| formula | case | method | remark | result |
|---|---|---|---|---|
| bare wurtzite ZnO(10-10) | ordered monolayer of the sulfonic acid C18H38O3S (R-SO3H → RSO3* + H*, R = octadecyl, H* on a surface anion) | r2SCAN+rVV10 on rev-vdW-DF2 geometries | this kind of calculation missed its lab check | grafting density giving the lowest per-molecule energy (of 2.39, 2.98 and 3.98) 2.39 molecules/nm² |
| pristine Ti(0001) | ordered monolayer of the amine C6H7N (R-NH2 → RNH2*, R = phenyl) | optB88-vdW on rev-vdW-DF2 geometries | this kind of calculation missed its lab check; r2SCAN+rVV10's magnetism here may be an artefact; at one density or more, not every molecule is bonded to the surface; at one density or more, a ring has leant over, and binds through its carbons; at one density or more, without spin, though the layer may be magnetic | grafting density giving the lowest per-molecule energy (of 3.37, 3.85 and 4.49) 3.37 molecules/nm² |
| bare Re(0001) | ordered monolayer of the amine C4H11N (R-NH2 → RNH2*, R = butyl) | optB88-vdW on rev-vdW-DF2 geometries | this kind of calculation missed its lab check | grafting density giving the lowest per-molecule energy (of 3.81, 4.36 and 5.08) 3.81 molecules/nm² |
| pristine Ni(111) | ordered monolayer of the alcohol C8H18O (R-OH → RO* + ½ H2, R = octyl) | BEEF-vdW on rev-vdW-DF2 geometries | this kind of calculation missed its lab check | grafting density giving the lowest per-molecule energy (of 3.85, 4.81 and 5.5) 3.85 molecules/nm² |
| bare (10-10) surface of AlN | ordered monolayer of the carboxylic acid C12H25NO2 (R-COOH → RCOO* + H*, R = 11-aminoundecyl, H* on a surface anion) | optB88-vdW on rev-vdW-DF2 geometries | this kind of calculation missed its lab check | grafting density giving the lowest per-molecule energy (of 2.59, 3.24 and 4.32) 3.24 molecules/nm² |
| bare Pd(111) | ordered monolayer of the phosphonic acid C10H6F17O3P (R-PO(OH)2 → RPO3H* + ½ H2, R = 1H,1H,2H,2H-perfluorodecyl) | r2SCAN+rVV10 on rev-vdW-DF2 geometries | this kind of calculation missed its lab check; r2SCAN+rVV10's magnetism here may be an artefact; at one density or more, without spin, though the layer may be magnetic | grafting density giving the lowest per-molecule energy (of 2.54, 3.05 and 3.81) 3.05 molecules/nm² |
| bare (100) surface of MgO | ordered monolayer of the amine C18H39N (R-NH2 → RNH2*, R = octadecyl) | optB88-vdW on rev-vdW-DF2 geometries | this kind of calculation missed its lab check | grafting density giving the lowest per-molecule energy (of 3.25, 3.79 and 4.55) 4.55 molecules/nm² |
| pristine Nb(110) | ordered monolayer of the carboxylic acid C19H38O2 (R-COOH → RCOO* + ½ H2, R = octadecyl) | BEEF-vdW on rev-vdW-DF2 geometries | this kind of calculation missed its lab check; at one density or more, a carboxylate has bent over, and binds through its carbon too | grafting density giving the lowest per-molecule energy (of 3.72, 4.34 and 5.21) 3.72 molecules/nm² |
| bare monoclinic WO3(001) | ordered monolayer of the thiol C7H8S (R-SH → RS* + H*, R = benzyl, H* on a surface anion) | optB88-vdW on rev-vdW-DF2 geometries | this kind of calculation missed its lab check; at one density or more, protons moved, so the layer isn't quite the equation's product | surface coverage giving the lowest energy per molecule, out of 1.84 and 3.69 3.69 molecules/nm² |
| pristine Ag(111) | ordered monolayer of the phosphonic acid C6H6F9O3P (R-PO(OH)2 → RPO3H* + ½ H2, R = 1H,1H,2H,2H-perfluorohexyl) | BEEF-vdW on rev-vdW-DF2 geometries | this kind of calculation missed its lab check | grafting density giving the lowest per-molecule energy (of 2.32, 2.78 and 3.47) 2.78 molecules/nm² |
| bare NiAl(110) | ordered monolayer of the thiol C12H10S (R-SH → RS* + ½ H2, R = biphenyl-4-yl) | optB88-vdW on rev-vdW-DF2 geometries | this kind of calculation missed its lab check | surface coverage giving the lowest energy per molecule, out of 3.46 and 4.33 4.33 molecules/nm² |
| bare (110) surface of RuAl | ordered monolayer of the thiol C7H8S (R-SH → RS* + ½ H2, R = benzyl) | rev-vdW-DF2 | this kind of calculation missed its lab check; r2SCAN+rVV10's magnetism here may be an artefact; at one density or more, a ring has leant over, and binds through its carbons | surface coverage giving the lowest energy per molecule, out of 3.19 and 3.99 3.19 molecules/nm² |
| bare Ir(111) | ordered monolayer of the carboxylic acid C12H24O2 (R-COOH → RCOO* + ½ H2, R = undecyl) | optB88-vdW on rev-vdW-DF2 geometries | this kind of calculation missed its lab check | grafting density giving the lowest per-molecule energy (of 3.93, 4.49 and 5.24) 4.49 molecules/nm² |
| pristine Al(111) | ordered monolayer of the sulfonic acid C4H10O3S (R-SO3H → RSO3* + ½ H2, R = butyl) | rev-vdW-DF2 | this kind of calculation missed its lab check | grafting density giving the lowest per-molecule energy (of 3.63, 4.15 and 4.84) 4.15 molecules/nm² |